DFT results

Within r2SCAN meta-GGA, the Zr4ZnIn(110) surface (C2/m) (slab thickness = 10.9 Å) is found to have a calculated band gap of 0.00 eV. Within DFT (PBEsol), BaIrO5 (P-1) is found to have a calculated band gap of 0.00 eV. TiNiSi (P-62m) was studied in HISS, where its calculated band gap equals 0.00 eV. Within HSE12, a (001) film of Pt6Cu5Sb (about 12 Å thick (on the ordered crystal's own axes), with Au for the outermost Cu) is found to have a calculated band gap of 0.00 eV.